First-principles data

Compound & Functional & Remark & Result \\
\hline
oxygen vacancy in 1:3:6 amorphous In-Ga-Zn oxide (In:Ga:Zn cation ratio) & r2SCAN + transition-state theory & a learned potential made the glass; not checked against measurements & std. dev. over samples of the defect's diffusion activation energy, q = +2, 100–400 °C 0.29 eV \\
H at an interstitial site in amorphous In-Ga oxide (In:Ga = 2:1 at. ratio) & r2SCAN + transition-state theory & a learned potential made the glass; the activation energy is too high, to judge by measurements & std. dev. over samples of the defect's diffusion activation energy, q = +1, 100–400 °C 0.09 eV \\
O-site vacancy in 1:2 In:Ga amorphous oxide (cation atomic ratio) & HSE06 + transition-state theory with r2SCAN prefactors & a learned potential made the glass; not checked against measurements & std. dev. over samples of the defect's diffusion activation energy, q = +2, 100–400 °C 0.39 eV \\
amorphous indium gallium zinc oxide (In:Ga:Zn = 1:2:1 in atomic ratio) with interstitial hydrogen & DD-PBE0 + transition-state theory with r2SCAN prefactors & a learned potential made the glass; the activation energy is too high, to judge by measurements & std. dev. over samples of the defect's diffusion activation energy, q = +1, 100–400 °C 0.18 eV \\
amorphous indium gallium zinc oxide (In:Ga:Zn = 1:1:2 in atomic ratio) with interstitial hydrogen & HSE06 (relaxed in HSE06) + transition-state theory with r2SCAN prefactors & a learned potential made the glass; the activation energy is too high, to judge by measurements & std. dev. over samples of the defect's diffusion activation energy, q = +1, 100–400 °C 0.17 eV \\
amorphous indium gallium zinc oxide (In:Ga:Zn = 2:1:3 in atomic ratio) with interstitial hydrogen & HISS + transition-state theory with r2SCAN prefactors & a learned potential made the glass; the activation energy is too high, to judge by measurements & std. dev. over samples of the defect's diffusion activation energy, q = +1, 100–400 °C 0.15 eV \\
O-site vacancy in 5:1 Ga:Zn amorphous oxide (cation atomic ratio) & DD-PBE0 + transition-state theory with r2SCAN prefactors & a learned potential made the glass; not checked against measurements & std. dev. over samples of the defect's diffusion activation energy, q = +2, 100–400 °C 0.28 eV \\
hydrogen interstitial (H_i) in a-InGaZnO$_4$ quenched at a rate of 3 K/ps & r2SCAN + transition-state theory & a learned potential made the glass; the activation energy is too high, to judge by measurements & std. dev. over samples of the defect's diffusion activation energy, q = +1, 100–400 °C 0.17 eV \\
interstitial H in amorphous Ga-Zn oxide (Ga:Zn = 1:5) & HISS + transition-state theory with r2SCAN prefactors & a learned potential made the glass; the activation energy is too high, to judge by measurements & std. dev. over samples of the defect's diffusion activation energy, q = +1, 100–400 °C 0.17 eV \\